crystal & space group & method & density [g/cm³] & energy above competing phases [meV/atom] & cohesive energy [eV/atom] \\
\hline
InZn₂NaS₄ & #164 & DFT-r2SCAN & 4.04 & 27 & 3.30 \\
TiCu₄S₄ & #121 & DFT-PBE & 4.51 & -56 & 4.13 \\